At the hybrid DFT (HSE06) level, Al₅Cu₃IrRu (Cm) shows a calculated band gap of 0.00 eV.